First-principles data

- substitutional Ga at a site 4.7 Å below the Al(111) surface: rev-vdW-DF2 (remark: this method missed its lab check on pure metals) substitution energy (Ga taken from gaseous GaH3 minus 3/2 H2, Al returned to solid Al) -1.39 eV
- reaction Rh(C2H4)(Cp)* → Rh(Cp)* + C2H4* on Al/Rh-terminated RhAl(110): RPBE//rev-vdW-DF2 (remark: this method puts whole depositions too far uphill) reaction energy (each species adsorbed separately) -0.94 eV
- w-Al0.75Sc0.25N:Gd with Gd at 8.33% of cation sites, stress-free, Al32Sc12Gd4N48 SQS supercell, one configuration, monodomain: HSE06 (remark: not checked against measurements) piezoelectric constant e33 2.32 C/m², piezoelectric constant e31 -0.70 C/m², piezoelectric constant e15 -0.31 C/m², piezoelectric constant e31,f of a clamped film -2.01 C/m²
- gaseous In(MeCp), name: (methylcyclopentadienyl)indium: ωB97M-V without VV10//ωB97X-D3(BJ) dipole moment 0.66 D
- orthorhombic Pca2_1 Hf0.5Zr0.5O2 with La and Al on 6.25% and 6.25% of the cation sites and compensating V_O on 3.12% of the O sites, zero stress, single Hf14Zr14La2Al2O62 SQS, lowest-energy unconstrained switching path found, 32 f.u. reversed: HSE06 on r²SCAN+rVV10 geometries (remark: the polar phase is strongly distorted) calculated band gap (at the transition state) 5.2 eV
- substitutional N at the O site in a-InGaZnO with In:Ga:Zn = 2:1:3, at an O position whose bonds measured 1.98 and 2.08 Å to Zn and 2.17 and 2.22 Å to In before the defect was created: HSE06 (remark: a learned potential made the glass; not checked against measurements, and a related check on crystals missed; a single hole may be bound too weakly; one site in one model) effective correlation energy U 0.21 eV
- bare Mo(110), C atom (in C4H10Al; bonded to 2 H, C and Al) of reacted AlEt3 (split into C4H10Al (on Mo) and C2H5 (on Mo)), coverage 0.89 per nm²: RPBE ΔSCF on r²SCAN+rVV10 geometries (remark: not checked against measurements; other products may be lower) core-level C 1s binding-energy shift (relative to C bonded to 2 H, C and Al in gaseous AlEt3, after adding the adsorbate-free surface's work function) -1.25 eV
- Si0.5Ge0.5(100)-(2×1), with one H on each dimer atom, etch step (*Ge)(*GeH)(*Si)SiH + HF(g) + HF(g) → (*Ge)(*GeH)(*Si)SiF + HF(g) + H2(g) (HF replacing H, with a second HF as the proton's relay), at a site where one Si atom starts bonded to H at 1.49, Si at 2.36, Ge at 2.40, Ge at 2.45 Å, 1.22 nm² cell: ωB97M-V//r²SCAN+rVV10 with a CCSD(T) cluster correction (remark: r2SCAN+rVV10 missed its lab check on barriers; one random arrangement of the alloy) activation barrier (from the adsorbed state) 1.60 eV, transition-state energy (relative to the separated reactants) 1.14 eV, reverse barrier (from the adsorbed products) 2.48 eV
- titanium disilicide (space group No. 70), C54, lattice parameters b < a < c, pure shear stress on (011) in the [0-11] direction: r2SCAN shortest Si-Si distance (among the unstrained crystal's neighbours, at the highest stress) 2.55 Å, longest Si-Si distance (among the unstrained crystal's neighbours, at the highest stress) 2.82 Å, shortest Ti-Si distance (among the unstrained crystal's neighbours, at the highest stress) 2.57 Å, longest Ti-Si distance (among the unstrained crystal's neighbours, at the highest stress) 2.83 Å
- N-doped monoclinic ZrO2 (P21/c) with N on 3.12% of anion sites and charge-compensating vacancies on 1.56% of O sites, no external stress, supercell composition Zr32O61N2: HSE06 (remark: not checked against measurements) calculated band gap (counting any defect levels) 4.9 eV
- a single Ir adatom on Co(0001): RPBE distance to the nearest Co atom (at its lowest site) 2.36 Å, height above the clean surface's outermost atom (at its lowest site) 1.84 Å, Bader charge (at its lowest site) -0.45 e, magnitude of its Hirshfeld spin moment (at its lowest site) 1.45 μB, energy in the hcp hollow less that in the fcc hollow -0.110 eV
- gas-phase dissociative ionization e⁻ + MoCp2H → MoCp2⁺ + H + 2 e⁻: B2GP-PLYP-D3(BJ)//ωB97X-D3(BJ) (remark: not checked against measurements) thermochemical threshold energy at 0 K 8.62 eV
- underdense amorphous InGaZnO4 of density 5.53 g/cm³, O atom (neighbours Ga at 1.82 Å (which has 4 O), Ga at 1.86 Å (4 O), Zn at 2.02 Å (4 O); 2.41 Å from the defect) at an O vacancy (charge +2; the missing O was bonded to 3 Ga and 1 Zn; nearest metals Ga at 2.1 Å, Zn at 2.3 Å, Ga at 2.4 Å, Ga at 2.4 Å and Ga at 3.1 Å): r²SCAN ΔSCF (remark: not checked against measurements; a learned potential made the glass; without the cell's charged background, about 0.2 eV higher per unit of positive charge) core-level O 1s binding-energy shift (relative to its element's mean in the defect-free film) 0.92 eV
- HfO2 glass, reaction Hf-O + CH3OH → Hf-OCH3 + H-O of one molecule with one Hf-O bond, local geometry of one site picked for a low-energy final state: 2.25 Å bond from the attacked Hf (6 O ligands) to the leaving O (bound to 3 Hf, angles to the bond 106° and 140°): PBE0-D3(BJ) on r²SCAN+rVV10 geometries (remark: the same calculation in r2SCAN+rVV10 missed its lab check on reaction energies; a learned potential made the glass; other bonds change too; the search is unsure in glasses with a metal; the molecule splits at another bond first; the attacked bond doesn't fully break) reaction energy (from the free gas and the empty glass, negative if favourable) -0.28 eV
- zirconium (space group No. 194), molybdenum diffusion via vacancies, substitutional on the Zr site, paired with V_Zr: r2SCAN magnetic moment of Mo (at the transition state) 0.0 μB, relaxation volume (at the transition state) -20.5 Å³, shortest Mo-Zr distance (at the transition state) 2.59 Å
- polar orthorhombic (Pca21) HfO2 with Se on 6.25% of the anion sites, no external stress, supercell composition Hf32O60Se4: r²SCAN+rVV10 (remark: not checked against measurements) lattice constant a 5.297 Å, lattice constant b 5.121 Å, lattice constant c 5.108 Å